According to DFT-r2SCAN, chalcopyrite SnBeP₂ has a vibrational free energy (50 K) of 57 meV/atom, a vibrational free energy (100 K) of 55 meV/atom, a vibrational free energy (200 K) of 44 meV/atom, a vibrational free energy (298 K) of 24 meV/atom, a vibrational free energy (600 K) of -72 meV/atom and a vibrational free energy (1000 K) of -257 meV/atom. According to r2SCAN+U, VO [Pmmn] has a rms displacement along one axis at 298 K (V) of 0.059 Å and a rms displacement along one axis at 298 K (O) of 0.067 Å. At the r2SCAN+rVV10 and r2SCAN level, monoclinic CsSnCl3 [P21/c] shows a strongest infrared line of 163 cm-1, a strongest infrared line's intensity of 329 km/mol, a total infrared intensity of 915 km/mol and a highest polar longitudinal frequency of 287 cm-1. At the r2SCAN + SOC level, YCuS2 [Pnma] shows a undoped carriers of each sign (900 K) of 2.4e+15 per cm³. According to DFT-r2SCAN, rhombohedral BiGa₃B₄O₁₂ [R32, no. 155] (T = 600 K) has a frequency below which heat is carried in 100 nm grains (50%) of 91 cm-1 and a frequency below which heat is carried in 100 nm grains (90%) of 295 cm-1. According to DFT-r2SCAN, BaSb [P-6m2] has a refractive indices for light polarised (across c) of 2.554 and a refractive indices for light polarised (along c) of 4.166. According to HSE06 + SOC, electrons in TiGeO4 [Cmmm] has a Seebeck coefficient at 300 K (doping 1e+18 per cm³) of -439 μV/K, a Seebeck coefficient at 300 K (doping 1e+19 per cm³) of -246 μV/K, a Seebeck coefficient at 300 K (doping 1e+20 per cm³) of -90 μV/K and a Seebeck coefficient at 300 K (doping 1e+21 per cm³) of -30 μV/K. According to r2SCAN+rVV10, RbPrSe2 [R-3m] (remark: 4f levels left out) has an energy above hull of 0.0 meV/atom and a density of 4.87 g/cm³.